crystal, case, method, remark, minimum bond distance r_min(Ir–Ir) [Å], Ir-Ir bond length (max) [Å], Ir(surface)-Ta(adsorbate) bond distance [Å]
bare Ir(111) surface, "surface Ir atom (bonded to 9 Ir, and to Ta of the adsorbate; 0.1 Å above the adsorbate-free surface's top heavy atom) beside the adsorbed product of the step TaCl5 → TaCl4* + Cl*, at a coverage of 0.98/nm²", r2SCAN+rVV10, the product may have lower forms, 2.65, 2.84, 2.39